Q: What does r²SCAN give for Li2VO3 [Cc] (AFM stacking of FM (100) layers)?
A: The net magnetic moment is 0.00 μB per atom.

Q: What does GGA-PBE give for ScZr2V [Pmm2]?
A: The net magnetic moment is 0.26 μB per atom.

Q: What does revPBE give for LaMnAu2 [P4/mmm] (under biaxial strain of +1% in the (001) plane)?
A: The net magnetic moment is 1.03 μB per atom.

Q: What does GGA-PBEsol give for PdMn [Pm-3m] (fixed HgMn cell)?
A: The net magnetic moment is 0.00 μB per atom.

Task: estimate the PBE+U result for CuMnMo2O8 [P-1].
Answer: net magnetic moment 0.33 μB per atom

Q: What does PBE+U give for LaVSn2O7 [Cmme]?
A: The net magnetic moment is 0.00 μB per atom.

Q: What does r²SCAN give for RbNiPbO4 [Pnma]?
A: The net magnetic moment is 0.00 μB per atom.

Task: estimate the PBE+D3(BJ) result for VSnSe4 [P3m1].
Answer: net magnetic moment 0.18 μB per atom

Task: estimate the r²SCAN result for a sheet of CrSBr (+1.2% uniaxial strain in its plane, at right angles to a shortest lattice vector).
Answer: net magnetic moment 1.00 μB per atom

Q: What does r²SCAN give for Re5FeSn2 [Amm2] (under 15 GPa)?
A: The net magnetic moment is 0.28 μB per atom.

Q: What does PBE+U give for KLiMn3O6 [C2] (under 12 GPa)?
A: The net magnetic moment is 0.27 μB per atom.

Task: estimate the GGA-PBEsol result for CoPt2Ni [Cmmm] (under biaxial strain of +1.5% in the (100) plane) (remark: not the ground state).
Answer: net magnetic moment 0.00 μB per atom

Task: estimate the GGA-PBEsol result for YScFe4 [F-43m].
Answer: net magnetic moment 0.90 μB per atom

Q: What does GGA-PBE give for RuRhCo8 [P3m1] (-1% uniaxial strain along [11-20])?
A: The net magnetic moment is 1.29 μB per atom.

Q: What does WC give for LiCo6N4 [P-6m2]?
A: The net magnetic moment is 0.25 μB per atom.

Task: estimate the r²SCAN result for In2V2O3S3 [C2] (magnetic ordering: ferromagnetic).
Answer: net magnetic moment 0.40 μB per atom

Q: What does AM05 give for CrTaN2 [Cm] (remark: not the ground state)?
A: The net magnetic moment is 0.43 μB per atom.

Q: What does LAK give for RhNiCu [P3m1]?
A: The net magnetic moment is 0.45 μB per atom.

Q: What does r²SCAN give for FeCr2Se4 [Fd-3m] (on the lattice of FeCr2S4)?
A: The net magnetic moment is 0.30 μB per atom.

Q: What does PBE+U give for SrFe2B2O6 [I4/mcm]?
A: The net magnetic moment is 0.00 μB per atom.

Q: What does GGA-PBE give for V3Cr2C [P4_132]?
A: The net magnetic moment is 0.00 μB per atom.

Q: What does GGA-PBE give for rock-salt vanadium monoxide (remark: not the ground state; doubtful)?
A: The net magnetic moment is 0.89 μB per atom.

Task: estimate the PBE+U result for Zn2CrNi3O8 [R-3m].
Answer: net magnetic moment 0.43 μB per atom

Q: What does GGA-PBEsol give for TaVSe5 [I4mm]?
A: The net magnetic moment is 0.12 μB per atom.